Calculated properties

## Si(100)(2×1) with two H atoms per dimer (one on each Si), etch step (*Si)2(*SiH)SiH + Br(g) → (*Si)2(*SiH)Si• + HBr(g) (Br• taking H), 1.18 nm² cell
HSE06-D3(BJ)//r²SCAN+rVV10 with a ωB97M-V cluster correction results
remark: not checked against measurements; the product is barely a minimum
desorption energy of the gaseous product: 0.16 eV

## Hf-O bond breaking by HF(aq) in HfO2 modeled as a HfF3-OHf(OH)3 cluster, 3 further explicit waters, etchant at 1 mol/L, a path on which the metal first binds the new group
PBE0-D3(BJ)/SMD//B3LYP-D4 results
remark: this method missed its lab check; the metal has fewer neighbors than in many solids, so may react far more easily than its film; the metal may hold too few waters; ωB97M-V's barriers on metals are below measured ones; forms with a further bridge, which can be much lower, were left out
Gibbs energy barrier at 25 °C (largest rise from the reactants or any minimum reached first): 58.2 kJ/mol
log10 of the Eyring rate per bond in s⁻¹ (25 °C, 1 mol/L of etchant): 2.6

## monolayer GaSe-type AlS on a polar monolayer of α-In2Se3-type Ga2S3, 1×1 on 1×1 cells, the polar layer strained to fit, as the polar layer's dipole switches from away from GaSe-type AlS to toward it
HSE06 on r²SCAN+rVV10 geometries results
remark: not checked against measurements
change in the conduction band offset (GaSe-type AlS's edge minus the polar layer's): -1.719 eV
change in the mean electrostatic potential at GaSe-type AlS's atoms relative to the polar layer's: 1.670 V

## amorphous In-Ga-Zn-O (In:Ga:Zn = 1:2:1), O atom (bonded to 1 In and 2 Ga; 3.83 Å from the defect) at an O vacancy (charge +2; the missing O was bonded to 2 Ga and 1 Zn; nearest metals Ga at 1.9 Å, Zn at 2.3 Å, Ga at 2.6 Å, Zn at 3.2 Å and Zn at 3.2 Å)
r²SCAN results
remark: not checked against measurements; a learned potential made the glass; without the cell's charged background, about 0.2 eV higher per unit of positive charge; with the core hole its sign may differ
initial-state O 1s binding-energy shift (relative to its element's mean in the defect-free film): 0.17 eV
initial-state O 1s binding-energy shift (relative to the same atom without the defect): -0.28 eV

## fluorinated (-111)-oriented surface of monoclinic-phase ZrO2 with fluorine at 18.0 atoms per square nanometre, recoil ejection of ZrF from the surface, kick along the outward normal to the group ZrF as a whole, which has 3 Zr-O and 4 Zr-F bonds to the surface and whose Zr lies 1.80 Å below the highest atom, 1.33 nm² cell at 0 K, one trajectory after a recoil of 15.45 eV, the departing fragment being the kicked atoms with any ligands that hung on them, less any that have broken away
r²SCAN molecular dynamics results
magnetic moment within the departing fragment's atomic spheres (at 10.01 fs): 0.00 μB
magnetic moment within the departing fragment's atomic spheres (at 21.14 fs): 0.00 μB
magnetic moment within the departing fragment's atomic spheres (at 33.34 fs): 0.00 μB
magnetic moment within the departing fragment's atomic spheres (at 46.36 fs): 0.00 μB
magnetic moment within the departing fragment's atomic spheres (at 60.92 fs): 0.00 μB
magnetic moment within the departing fragment's atomic spheres (at 78.3 fs): 0.00 μB

## zinc-blende GaSb, nearest-neighbor Be_Ga–Ga_Sb pair, charge -1, C3v symmetry, local vibrational mode: the 2nd highest of 2 found about its light atoms
r²SCAN results
share of the mode's kinetic energy (on the defect's Be): 0.86
angle of the motion from a ⟨111⟩ direction (for the defect's Be): 0 degrees

## rock-salt AlN co-doped with 12.5 at.% Be and 12.5 at.% Ge (cation basis), stress-free, one quasi-random Al36Be6Ge6N48 cell
r²SCAN results
remark: the same calculation in r2SCAN+rVV10 missed its lab check
energy relative to the wurtzite phase: 469.9 meV per formula unit

## the gas-phase dissociative ionization e⁻ + WOCl4(OH2) → WCl4(OH2) + O⁺ + 2 e⁻
CCSD(T)//ωB97X-D3(BJ) results
remark: not checked against measurements; some of this molecule's thresholds have a large triples correction
thermochemical threshold energy at 0 K: 19.61 eV

## a-In-Ga-O (cation ratio In:Ga = 2:1), O atom (bonded to 1 In and 3 Ga; 3.34 Å from the defect) at an O vacancy (charge +2; the missing O was bonded to 3 In; nearest metals In at 1.8 Å, In at 2.1 Å, In at 2.5 Å, In at 3.3 Å and Ga at 3.3 Å)
r²SCAN results
remark: such values missed their lab check; a learned potential made the glass; includes a lasting rearrangement of the glass
quadrupole coupling C_Q of ¹⁷O: 2.51 MHz
field-gradient asymmetry η: 0.63

## aqueous cleavage of the Sn-O bond of Sn(OH)3-OZn(OH)(H2O)2 (a cluster model of an oxide of In, Ga, Zn or Sn, such as IGZO or ITO) by HF with H3O⁺, 3 further explicit waters, etchant at 1 mol/L, its parts already together, a path on which the metal first binds the new group
LC-ωPBE-D3(BJ)/SMD//B3LYP-D4 results
remark: this method missed its lab check; includes the metal's uptake of water; the metal may hold too few waters; forms with a further bridge, which can be much lower, were left out
Gibbs energy of the reactant complex relative to the separated reactants (25 °C): -152.6 kJ/mol

## dissociation of adsorbed Al(CH3)3 into adsorbed Al(CH3)2 and adsorbed CH3 on Mo(110) bearing 2.3 acetylacetonate ligands per nm², 1.75 nm² cell, acac: acetylacetonate
RPBE//rev-vdW-DF2 results
remark: the layer has a lower arrangement that the search missed; the reactant is unbound in this method, so this means little
activation barrier from the adsorbed reactant: 0.38 eV

## amorphous In-Ga-Zn oxide (In:Ga:Zn = 2:3:1), In atom (neighbours O at 2.11, 2.12, 2.14, 2.17 and 2.28 Å; nearest metal Ga at 3.11 Å; 4.2 Å from the defect) at an O vacancy with one H 2.3 Å away (charge 0; as H on metal; the missing O was bonded to 2 In and 1 Ga; the metals nearest to the vacant site are Ga at 1.7 Å, In at 1.8 Å, In at 2.5 Å, Ga at 2.9 Å and Zn at 3.1 Å)
HSE06 on r²SCAN geometries results
remark: a learned potential made the glass; this form is never the stable one in HSE06
net s spin on the atom (in its PAW sphere): 0.002 electrons
net p spin on the atom (in its PAW sphere): 0.001 electrons
net d spin on the atom (in its PAW sphere): 0.000 electrons

## second intermediate (Int2) in aqueous F⁻ cleavage of the W-O bond in the WO2(OH)-OWO2OH WO3 cluster model, 4 further explicit waters, etchant at 1 mol/L, a path on which the metal first binds the new group; at this point: with the bond whole and a new group other than water on the metal
ωB97M-V/SMD//B3LYP-D4 results
W-O Wiberg bond order (bond to the leaving group): 0.34
intrinsic atomic orbital charge on the central W: 2.10 e
intrinsic atomic orbital charge on the leaving O: -0.88 e
W-F Wiberg bond order (new bond): 0.55

## gas-phase dissociative electron attachment e⁻ + P(SiMe3)Cl2 → PCl2 + SiMe3⁻
r²SCAN-D4//ωB97X-D3(BJ) results
remark: not checked against measurements
thermochemical threshold energy at 0 K: 1.98 eV

## gas-phase protolysis Cu(acac)2 + (CH3)2NNH2 → Cu(CH3N(CH3)NH)(acac) + Hacac, Hacac: acetylacetone (enol), acac: acetylacetonate
PW6B95-D3(BJ)//ωB97X-D3(BJ) results
remark: the same calculation in ωB97M-V missed its lab check on activation energies; the saddle lies below the separated products
activation enthalpy at 298 K (from separated reactants, doublet path): 44.4 kJ/mol

## InSb-I, Ca_In center, with the pure elements as reservoirs
rev-vdW-DF2 with HSE06 band edges results
remark: an unsure finite-size correction; not checked against measurements
formation energy with Fermi level in mid gap: -0.43 eV
most stable charge with Fermi level in mid gap: -1 e

## a-Ga-Zn-O (cation ratio Ga:Zn = 1:2), Zn atom (bonded to 4 O; 2.84 Å from the defect) at an O vacancy (charge +2; the missing O was bonded to 4 Zn; nearest metals Zn at 2.4 Å, Zn at 2.5 Å, Zn at 2.7 Å, Zn at 2.8 Å and Zn at 3.2 Å)
HSE06 on r²SCAN geometries results
remark: such values missed their lab check; a learned potential made the glass
quadrupole coupling C_Q of ⁶⁷Zn: 23.8 MHz

## Al1 Sb1 (space group F-43m), interstitial Cu at the core of the 30° Shockley partial dislocation with Al core atoms, Burgers vector 1/6⟨112⟩, line along ⟨110⟩, glide plane (111), core structure: glide set, with its core atoms paired along the line, one defect per 17.5 Å of line
dielectric-dependent r²SCAN hybrid on r²SCAN geometries results
remark: the same calculation in r2SCAN missed its lab check in Si; includes the potential of a charged line, which depends on the cell
binding energy to the dislocation (positive if they attract, charge +1): 0.49 eV

## anatase TiO2 (I41/amd) doped with Ce on 3.12% of the Ti sites (9.1×10²⁰ cm⁻³), periodic array of neutral dopants, at the undoped r2SCAN lattice, no spin-orbit coupling
r²SCAN results
remark: the same calculation in HSE06 missed its lab check
calculated change in the band gap on doping (between the host-like band edges): 0.048 eV

## NO on amorphous HfO2 with fluorine at 6.7 per nm², coverage 0.84 per nm², intact
rev-vdW-DF2//r²SCAN+rVV10 results
remark: not checked against measurements; one small patch, and a learned potential made the glass; the surface is metastable, as it has a lower form
adsorption energy (negative if bound): -0.47 eV

## amorphous In-Ga-Zn-O (In:Ga:Zn = 1:3:6), O atom (bonded to 1 Ga and 2 Zn; 3.90 Å from the defect) at interstitial H (charge +1; as a hydroxyl; nearest metals Ga at 2.4 Å, Ga at 2.5 Å, Zn at 2.8 Å, In at 3.4 Å and Zn at 3.5 Å)
HSE06 on r²SCAN geometries results
remark: such values missed their lab check; a learned potential made the glass
quadrupole coupling C_Q of ¹⁷O: 5.47 MHz

## Pd(111) slab, initially bare, with F surface coverage of 30.5 atoms per square nanometre, reaction F(g) → F(surface), 0.79 nm² cell
rev-vdW-DF2//r²SCAN+rVV10 results
remark: r2SCAN+rVV10 missed its lab check; a rebuilt layer, which a real surface needn't reach; its electronic state is in doubt; r2SCAN+rVV10's magnetism here may be an artefact
mean reaction energy (from zero up to this coverage): -3.01 eV

## gaseous AlMe2(NHtBu), name: (tert-butylamido)dimethylaluminium
binary-encounter-Bethe (BEB) theory on G0W0 levels//ωB97X-D3(BJ) results
remark: not checked against measurements
total electron-impact ionization cross section at 70 eV: 24.2 Å²
total electron-impact ionization cross section at 100 eV: 23.3 Å²
total electron-impact ionization cross section at 200 eV: 18.1 Å²
total electron-impact ionization cross section at 500 eV: 10.4 Å²
total electron-impact ionization cross section at 1000 eV: 6.28 Å²

## W(110) (clean surface), C atom (bonded to 2 C and F, and to W of the surface; one of 2 alike) of intact adsorbed hexafluorobutadiene, coverage 0.88 per nm²
r²SCAN ΔSCF on r²SCAN+rVV10 geometries results
remark: its lab check passed, but had no case like this; at best metastable, as a reacted form is lower
core-level C 1s binding energy (from the Fermi level, calibrated to one measured line): 285.89 eV

## wurtzite GaN (space group P6_3mc), nearest-neighbor As_N–Zn_Ga pair, charge 0, spin 1/2, about Cs symmetry, nucleus: Zn with 3 N at 1.96 Å and 1 As at 2.37 Å, part of the defect, 2.37 Å from the atom with the most spin
DD-PBE0 on HSE06 geometries results
quadrupole coupling eQVzz/h of ⁶⁷Zn: 52.4 MHz
net spin on the atom (in its Voronoi cell): 0.101 electrons

## rutile TiO2, Zn_Ti center, net spin 1 μB at charge -1 and 0 μB at charge -2
HSE06 + one-dimensional multiphonon theory results
remark: one charge is never the lowest (negative U); depends on the cell's size; the host also self-traps holes; from an extrapolated curve; other routes probably dominate; such values missed their lab check badly, and real capture can be far faster
direct multiphonon capture cross-section at 300 K (hole capture at charge -2): 1.1e-16 cm²
direct multiphonon capture cross-section at 150 K (hole capture at charge -2): 2.6e-18 cm²
direct multiphonon capture cross-section at 450 K (hole capture at charge -2): 6e-16 cm²
direct multiphonon capture coefficient at 300 K (hole capture at charge -2): 8.2e-10 cm³/s
activation energy of the capture cross-section near 300 K (hole capture at charge -2): 0.12 eV

## the reaction Al(CH3)3* → Al(CH3)2* + CH3* on Al/Ni-terminated NiAl(110) precovered with 2.4 dmap per nm², 1.64 nm² cell, dmap: 1-dimethylamino-2-propoxide
RPBE//rev-vdW-DF2 results
remark: the layer has a lower arrangement that the search missed; the saddle has no imaginary mode on a rigid slab; it binds differently on the clean surface; the clean surface's cell may differ in width
energy of the transition state less that on the clean surface, both relative to the gas: 1.04 eV

## Nb at the coincidence interface of Cu(111) with bcc Ta(110), one solute atom per 0.78 nm², matched at 14:10 surface cells, rotated by 10.2°, Ta strained by 3.1% and -2.7%
PBEsol results
remark: not checked against measurements; an idealized interface, with no sites tried inside the Ta
segregation energy from a substitutional site in bulk Cu (negative if bound) (most stable site): -0.78 eV

## a-Ga-Zn-O (cation ratio Ga:Zn = 2:1), Ga atom (bonded to 4 O; 3.55 Å from the defect) at an O vacancy (charge 0; the missing O was bonded to 2 Ga and 1 Zn; nearest metals Ga at 1.5 Å, Ga at 1.6 Å, Zn at 3.3 Å, Ga at 3.3 Å and Ga at 3.5 Å)
r²SCAN results
remark: such values missed their lab check; a learned potential made the glass
quadrupole coupling C_Q of ⁷¹Ga: -10.0 MHz
field-gradient asymmetry η: 0.76

## substrate-free film of 6 cation layers cut parallel to (100) from crystalline GeO2 of the α-PbO2 structure type (Pbcn), indexed on a 4.3 × 5.3 × 4.8 Å cell, with 1 H2O taken up on each face per 25 Å² cell
PBEsol on r²SCAN+rVV10 geometries results
remark: not checked against measurements
energy relative to the bulk rutile (P42/mnm) phase and free H2O at 0 K: 200.1 meV per cation
energy of the crystal that it was cut from relative to the bulk rutile (P42/mnm) phase: 98.0 meV per cation

## V-substituted Si (Fd-3m, dopant site fraction 3.12%, dopant density 1.5×10²¹ cm⁻³), periodic array of neutral dopants, at the undoped r2SCAN lattice, no spin-orbit coupling
LAK on r²SCAN geometries results
remark: not checked against measurements; its carriers are neither clearly free nor bound; the valence band edge is ill-defined
mean energy of the minority-spin V d level in the valence band (above the valence band edge): -0.24 eV
bottom of the minority-spin V d level in the valence band (above the valence band edge): -0.64 eV
top of the minority-spin V d level in the valence band (above the valence band edge): 0.06 eV
filling of the minority-spin V d level in the valence band: 67 %
share on V of the minority-spin V d level in the valence band: 29 %

## sapphire (Al2O3), nearest-neighbor C_Al–C_O pair, in its lowest form at each charge
HSE06 results
remark: not checked against measurements
transition level above the valence band top at a hydrostatic volume change of -1.5% (-1/-3): 5.890 eV
transition level above the valence band top at a hydrostatic volume change of +1.5% (-1/-3): 5.598 eV
transition level above the valence band top at -2% biaxial strain in the (001) plane (-1/-3): 6.145 eV
transition level above the valence band top at +2% biaxial strain in the (001) plane (-1/-3): 5.116 eV
transition level above the valence band top at -1% strain under uniaxial stress along [100] in the most favourable orientation (-1/-3): 5.777 eV
transition level above the valence band top at +1% strain under uniaxial stress along [100] in the most favourable orientation (-1/-3): 5.608 eV